DFT results

one Cr atom on free-standing pristine monolayer 1H-WSe2; RPBE on r²SCAN+rVV10 geometries (remark: the same calculation in r2SCAN+rVV10 missed its lab check); maximum binding energy over all sites, relative to the free atom (positive = bound) 0.41 eV; energy of the transition state for crossing the sheet, with the free atom as zero 1.87 eV